According to kinetic Monte Carlo on r2SCAN (VASP), O-covered Rh(111) prepared by dosing 270 L of O$_2$ at 665 K has an oxygen coverage of 0.53 ML.
At the kinetic Monte Carlo on the mean of r2SCAN and BEEF-vdW level, O-covered Ru(0001) prepared by dosing 100 L of O$_2$ at 300 K shows an oxygen coverage of 0.75 ML.